First-principles data

La3Ag2NiGa2Sn (space group Ima2) | HSE | calculated band gap: 0.0 eV